DFT results

[r²SCAN] In2GaP3 (I-4m2), -1.5% equibiaxial strain in (001): lattice strain perpendicular to the (001) planes = 1.471 %
[GGA-PBEsol] SrLaAu2P2 (P-3m1): K_0 = 86 GPa
[HSE06] ZrTa2N (P4/nmm): density of states within about 0.2 eV of the Fermi energy = 0.489 states/eV per atom
[HSE06] Mo5CuAl2 (P-4m2): calculated bandgap = 0.0 eV
[HSE06] MgPb2Sn2Te5 (Imm2): calculated lowest direct bandgap = 0.905 eV
[SevenNet-0 (machine-learned potential)] HfRhNiSn (F-43m): elastic tensor component C11 = 128.6 GPa, elastic tensor component C12 = 153.0 GPa, elastic tensor component C44 = -17.54 GPa
[HISS] ZrWN2 (P-6): density of states within about 0.4 eV of the Fermi energy = 0.128 states/eV per atom
[vdW-DF-cx] BeMg3S2Se2 (R3m): V/N = 22 Å³ per atom
[GGA-PBEsol] YLuO3 (Pnma): calculated lowest direct bandgap = 4.252 eV
[r²SCAN] CaAuCuGe2 (I-4m2): V/N = 19 Å³ per atom
[r²SCAN] La2NiGe3 (Pmm2): unit-cell parameter a = 4.251 Å, unit-cell parameter b = 4.359 Å, c-axis lattice parameter = 7.216 Å, volumetric mass density = 6.885 g cm⁻³, avg. NN distance r_NN = 2.636 Å
[r²SCAN+rVV10] Sn3S2Se2Te2 (P3m1): formation energy per atom = -0.3 eV atom⁻¹
[HISS] VCu3 (Pm-3m), cell parameters taken from VIr3: wavenumber of the lowest-lying optical phonon at the Brillouin zone centre (negative if imaginary) = 148.2 cm^-1
[r²SCAN] B2 cobalt aluminide (Pm-3m): density of states within about 0.4 eV of the Fermi energy = 0.456 states/eV per atom, Hill shear modulus = 139.9 GPa, Young's modulus (Voigt–Reuss–Hill average) = 340.3 GPa, maximum zone-centre phonon frequency ω_max of the modelled cell = 379.6 cm^-1, Poisson's ratio (Voigt–Reuss–Hill average) = 0.216, longitudinal sound speed in the polycrystalline material = 7.796 km s⁻¹; vs lab value: Young's modulus 300 GPa
[GGA-PBEsol] ordered Cd0.2Mg0.8S0.8Se0.2 (I-4m2): wavenumber of the lowest-lying optical phonon at the Brillouin zone centre (negative if imaginary) = 50.36 cm^-1, average high-frequency dielectric constant = 4.624, polarization-averaged long-wavelength refractive index = 2.150, optical birefringence (extraordinary minus ordinary) = -0.011
[r²SCAN] Zr6Si2P (P-62m): density of states within about 0.2 eV of the Fermi energy = 0.294 states/eV per atom
[PET-MAD-S 1.6 (machine-learned potential)] LiMg3Sc4Pt4 (P-1): v_t (polycrystal) = 2.248 km s⁻¹, Debye temperature derived from elastic moduli = 284.9 K
[HSE06] BaSrBiTaO6 (Cm): V/N = 15 Å³ per atom
[BEEF-vdW] Au3In (P4/mmm) (remark: without LO-TO splitting): highest Γ-point phonon frequency = 140 cm^-1
[PBE0-1/3] NiZrF6 (Fm-3m), +1.5% biaxial strain in the (001) plane: V/N = 16 Å³ per atom
[r²SCAN] NiSn (P63/mmc): wavenumber of the lowest-lying optical phonon at the Brillouin zone centre (negative if imaginary) = 135.2 cm^-1
[HSE06] AlB3N3Sb (R3m): density of states within about 0.2 eV of the Fermi energy = 0.089 states/eV per atom
[HSE06] La3YSe6 (P3m1): calculated bandgap = 2.4 eV
[r²SCAN0] ordered Mg0.5Cd0.5Se (Pmmn): calculated bandgap = 2.3 eV
[BEEF-vdW] CaH2CdO2Cl2 (P3m1): wavenumber of the lowest-lying optical phonon at the Brillouin zone centre (negative if imaginary) = 32.70 cm^-1
[HISS] MoGeP (P4/nmm): V/N = 15 Å³ per atom
[HSE06] Mg2ZnCdTe4 (Pm), +2.4% biaxial strain in the (001) plane, other dimensions held: calculated bandgap = 2.1 eV
[GGA-PBEsol] ScLaYAg (P4mm): formation energy per atom = -0.1 eV atom⁻¹
[HSE06] Cu5In (C2/m), +3% equibiaxial strain in (001): calculated bandgap = 0.0 eV
[r²SCAN] NbGe (P63/mmc), cell parameters taken from HfGe: density of states within about 0.2 eV of the Fermi energy = 0.995 states/eV per atom, mean carrier speed at the Fermi energy = 4.216 10⁵ m/s, Drude ħω_p (rms average over x, y and z) = 5.415 eV, unscreened plasma energy in the basal plane = 4.926 eV, Drude plasma energy ħω_p along the c axis = 6.280 eV, ρ_0λ averaged over transport directions = 8.165 10⁻¹⁶ Ω m²
[LDA] Nb3Mo5 (Im-3m): density of states within about 0.2 eV of the Fermi energy = 0.487 states/eV per atom, Hill shear modulus = 103.6 GPa, Young's modulus (Voigt–Reuss–Hill average) = 273.7 GPa, elastic tensor component C11 = 454.4 GPa, elastic tensor component C12 = 155.8 GPa, elastic tensor component C44 = 80.78 GPa
[HSE06] ordered Ba0.5Sr0.25Ca0.25S (P2/m): calculated lowest direct bandgap = 3.163 eV